First-principles data

vacuum-separated ZrO2 (-111) slab containing 6 cation layers and constructed from the monoclinic structure (space group P21/c), bare, Ta_Zr (1) and N_O (1) per 44 Å² cell, both in the first subsurface cation layer
functional: PBEsol on r2SCAN+rVV10 geometries
remark: the same calculation in r2SCAN+rVV10 missed its lab check
ΔE_seg from the slab center, negative if favorable: -0.204 eV per Ta